DFT results

Ga6Se (space group P-1)
functional: r²SCAN
E_f: -0.14 eV/atom

hexagonal KNbO2 (space group No. 194)
functional: HSE06
theoretical direct band gap: 2.28 eV
theoretical band gap including spin-orbit coupling: 1.88 eV

orthorhombic LiTa2NbO8 (space group No. 65)
functional: r²SCAN
net magnetization: 0.00 μ_B/atom

rhombohedral CuVO3 (space group No. 161)
functional: r²SCAN
net magnetization: 0.00 μ_B/atom